DFT results

Q: What does HSE06 ΔSCF on r²SCAN+rVV10 geometries give for a surface Al atom (bonded to 3 N, and to P of the adsorbate; 1.7 Å below the adsorbate-free surface's top heavy atom) beside intact adsorbed PH3 on AlN(0001), with three F for every four top Al atoms (coverage 1.00 per nm²) (remark: its lab check passed, but had no case like this; the slab has an unscreened polarization field; the slab's own field lowers the top's lines by roughly 0.55 eV against the substrate's; a bond of the surface opens)?
A: The Al 2p3/2 CLS relative to the substrate component is 0.01 eV.

Task: estimate the HSE06 ΔSCF on r²SCAN+rVV10 geometries result for a surface Al atom (bonded to 3 O, and to N of the adsorbate; 0.2 Å below the adsorbate-free surface's top heavy atom) beside intact adsorbed HNMe2 on bare amorphous Al2O3 (coverage 0.90 per nm²) (remark: one small patch, and a learned potential made the glass).
Answer: Al 2p3/2 CLS relative to the substrate component -0.86 eV